First-principles data

r²SCAN predicts that LiVF3 in R32, no. 155 has a maximum on-site magnetic moment of 2.18 Bohr magnetons, a net magnetization of 0.00 T and a min(E_non-FM) − EFM of -102 meV per magnetic atom. r²SCAN gives NaAl(SO4)2 in C2/m, no. 12 a crystallographic density Dx of 2.88 g/cc, an energy above the lowest-energy combination of other phases of -5 meV atom⁻¹ and an E_coh of 4.79 eV/atom. In the lab, it shows a density of 2.85 g/cm³ (monoclinic). HSEsol gives NaAgSnSe2 in P21/m, no. 11 a magnetic moment of 0.0 μ_B/atom. r2SCAN+U predicts that LiMn3O6 in P2/m, no. 10 has a magnetic moment of 1.0 μ_B/atom. HSE predicts that Cu2SiSe3 in Cc, no. 9 has a computed energy band gap of 1.5 eV. r2SCAN+rVV10 predicts that CsRb2TaTe5 in Cm, no. 8 has a crystallographic density Dx of 5.01 g/cc, an energy above the lowest-energy combination of other phases of 98 meV atom⁻¹ and an E_coh of 3.39 eV/atom. r2SCAN+rVV10 gives EuHO in P4/nmm, no. 129 a magnetic moment of 2.0 μ_B/atom. r2SCAN+U predicts that Co2TeO6 in P312, no. 149 has an average volume per atom of 10 Å³ per atom. GGA-PBE gives Sr4ZrN4 in Cmcm, no. 63 (non-spin-polarized) a crystallographic density Dx of 4.56 g/cc and an E_coh of 4.50 eV/atom. r2SCAN+rVV10 predicts that KGeBr3 in P213 has an average volume per atom of 36 Å³ per atom. r²SCAN gives IrCdGe in P4/nmm, no. 129 (non-spin-polarized) a computed energy band gap of 0.0 eV. r2SCANh predicts that Ba2SnPoO6 in I4/m, no. 87 has an average volume per atom of 15 Å³ per atom. HSE gives ordered Cs0.5Li0.5ClO4 in C2, no. 5 an average volume per atom of 18 Å³ per atom. r2SCAN+rVV10 predicts that Ca3La2Sn3 in P63/mcm, no. 193 has a formation enthalpy of -0.8 eV/atom. r²SCAN gives Ca3EuN2I2 in Pm, no. 6 a computed minimum direct energy gap of 0.31 eV. r2SCAN+rVV10 predicts that CsGaSnTe4 in I222, no. 23 has a crystallographic density Dx of 4.75 g/cc, an energy above the lowest-energy combination of other phases of 23 meV atom⁻¹ and an E_coh of 3.04 eV/atom. r2SCAN+rVV10 gives NaCrCl3 in Pnma an energy above the lowest-energy combination of other phases of 14 meV atom⁻¹. r²SCAN predicts that Mg3SiSe4Br2 in Pnma, no. 62 has a crystallographic density Dx of 3.94 g/cc, an energy above the lowest-energy combination of other phases of 9 meV atom⁻¹ and an E_coh of 3.52 eV/atom. r²SCAN gives Zr3Cd in P4/mmm, no. 123 a bulk modulus of 93 GPa. r2SCAN with spin-orbit coupling gives Sr2CaSnSe4 in P4/mmm a VBM spin splitting (r2SCAN) of 0.000 meV, a r2SCAN Rashba coefficient αR at the valence band maximum of 0.00 eV Å, an energy of the split-off conduction band above the conduction band edge with the r²SCAN meta-GGA of 0.443 eV, a CB-edge spin splitting Δc from r2SCAN of 0.000 meV and an αR (CBM, r2SCAN) of 0.00 eV Å. GGA-PBE predicts that La4Ag6O4Se5 in I4/mmm, no. 139 has a magnetic moment of 0.0 μ_B/atom. r²SCAN predicts that Y2CSe in R-3m, no. 166 has a crystallographic density Dx of 5.52 g/cc and an E_coh of 6.01 eV/atom. HSE predicts that Rb2KYBr6 in P21/c, no. 14 has a computed minimum direct energy gap of 5.47 eV. r²SCAN gives Gd3ZnGa2Al3 in P-62m, no. 189 a maximum on-site magnetic moment of 7.23 Bohr magnetons, a net magnetization of 0.00 T, an unsigned degree of spin polarisation at EF of 0.0 % and a min(E_non-FM) − EFM of -9.7 meV per magnetic atom. r2SCAN+U predicts that Cu3Fe2CrO6 in C2/m, no. 12 has a magnetic moment of 0.0 μ_B/atom. r2SCAN+U gives Mn2FeMoO6 in P1, no. 1 a magnetic moment of 0.4 μ_B/atom. HSEsol gives Cs2PdBr5 in I4/mmm, no. 139 a computed minimum direct energy gap of 0.85 eV, a crystallographic density Dx of 4.35 g/cc and an energy above the lowest-energy combination of other phases of 3 meV atom⁻¹. the RPA on formation and cohesion (on PBEsol's orbitals) gives NbTcB in P-62m, no. 189 a RPA-calculated E_form of -0.62 eV/atom. G0W0 from r2SCAN gives NaCaBi in F-43m, no. 216 (start: r²SCAN) a minimum direct gap from r²SCAN-based G₀W₀ of 2.09 eV and an energy difference between the lowest direct and fundamental quasiparticle gaps (G₀W₀, r²SCAN starting point) of 0.00 eV. r2SCAN+rVV10 gives BiCdO2I in I4mm, no. 107 a magnetic moment of 0.0 μ_B/atom. r²SCAN predicts that Rb3LaF6 in P42/mcm, no. 132 has a formation enthalpy of -3.5 eV/atom. HSE gives TlNiCl3 in P63/mmc, no. 194 a computed energy band gap of 4.1 eV.